Compound & Symmetry & System & Theory & Mean outward relaxation of the nearest neighbours around the defect [angstrom] & Maximum host-atom displacement [angstrom] \\
\hline
Si3C2Ge & C2 & neutral silicon-site vacancy (V_{Si}) (next to 3 C and 1 Ge), cell size N_atoms = 36 & DFT (PBE) & -0.428 & 1.887 \\